Compound, Case, Functional, Remark, Result
H-terminated Si(100)-(2×1) (one H per dimer atom), "band of the bend of SiH bonded to three Si (6 modes per cell) at the reacting site after the step Si-H* + SiCl4 → Si-SiCl3* + HCl, supercell cross-section 1.2 nm²", DFT-PBEsol, "not checked against measurements; the product may have lower forms; rough, from few k-points", "infrared intensity (per cell, summed over both in-plane directions) 1700 km/mol"
a-SiO₂ (4.1 OH/nm²), "band of the umbrella of CH3 bonded to O (mixed with the scissor of CH2 bonded to two C; 3 modes per cell) at the reacting site after the step O-H* + Si(nPr)(OMe)3 → O-Si(nPr)(OMe)2* + MeOH, supercell cross-section 1.5 nm²", DFT-PBEsol, "not checked against measurements; one small patch, and a learned potential made the glass; the product may have lower forms", "infrared intensity (per cell, field normal to the surface) 4.1 km/mol"